r2SCAN run on diamond cubic silicon (space group Fd-3m), H(i)–N(i), charge 0, C1 symmetry, local vibrational mode: the 3rd highest of 4 (remark: the structure may be metastable in r2SCAN) finished: isotopic shift in harmonic frequency on replacing the defect's ¹⁴N with ¹⁵N = -25.7 cm-1
r2SCAN run on wurtzite gallium nitride, H(i)–N(i), charge 0, C1 symmetry, local vibrational mode: the 3rd highest of 8, a bend or wag of H across its bond to N finished: ν_harm(¹⁵N) − ν_harm(¹⁴N) for substitution of one N at a distance of 1.02 Å from the defect H = -1.6 cm-1